DFT results

- Sr2Zn5Sn3 [P4mm]: r2SCAN N(E) within ~0.4 eV of EF 0.256 states/eV per atom
- CrCuAl [P4/nmm]: PBEsol N(E) within ~0.4 eV of EF 0.472 states/eV per atom
- Sr2MgZn4Si3 [P-4m2]: HSE06 N(E) within ~0.4 eV of EF 0.201 states/eV per atom
- Sc4SbTe3 [Cmmm], neutral Sc self-interstitial, calculated in a cell of 32 atoms: HSE12s N(E) within ~0.4 eV of EF 0.542 states/eV per atom
- Ca2Pd3Sn2 [R3m], Ca-site Na (11-fold site), x_Na = 25%: r2SCAN N(E) within ~0.4 eV of EF 0.460 states/eV per atom
- Sr5Ga2Bi [Fmmm], Al substituting for Ga, 1 in 8: PBEsol N(E) within ~0.4 eV of EF 0.836 states/eV per atom
- CoPdSi [P4/nmm]: HSE06 N(E) within ~0.4 eV of EF 0.397 states/eV per atom
- PdCu5Zn6 [Cmmm]: SG4 N(E) within ~0.4 eV of EF 0.279 states/eV per atom
- Zr5Zn2Sn [Fmmm], neutral Zr vacancy (11-fold site), calculated in a cell of 32 atoms: HSE06 N(E) within ~0.4 eV of EF 0.940 states/eV per atom
- Sc8C5 [C2/m], neutral Sc vacancy (site 3 of 3), calculated in a cell of 26 atoms: PBEsol N(E) within ~0.4 eV of EF 0.470 states/eV per atom
- skutterudite BaFe4Sb12: HISS N(E) within ~0.4 eV of EF 0.265 states/eV per atom, DOS spin polarization near EF 41.94 %, largest local spin magnetic moment μ_spin 2.097 μ_B
- Ag3Zn3Al [P63/m], neutral Al-on-Zn antisite, 28-atom cell: r2SCAN N(E) within ~0.4 eV of EF 0.237 states/eV per atom
- Ni4Cu3Al7 [Amm2], Cu-site Cd (site 2 of 3), x_Cd = 16.7%: LDA N(E) within ~0.4 eV of EF 0.284 states/eV per atom
- Hf3AlN [Cmcm], Cd substituting for Al, 1 in 6: r2SCAN N(E) within ~0.4 eV of EF 0.474 states/eV per atom
- Pd2Si [P31m]: rev-vdW-DF2 N(E) within ~0.4 eV of EF 0.213 states/eV per atom
- HfZrSnN [P-6m2], neutral Zr-on-Hf antisite, 32-atom cell: PBEsol N(E) within ~0.4 eV of EF 0.436 states/eV per atom